First-principles data

## LaCuOSe in P4/nmm, (100) surface, 4.0 Å film
PBEsol results
ionization potential: 4.03 eV

## GeBi₂Se₂Te₂ in R3̄m, #166
r2SCAN results
remark: doubtful: it includes the strain energy of another functional's geometry
heat of formation: -0.01 eV atom⁻¹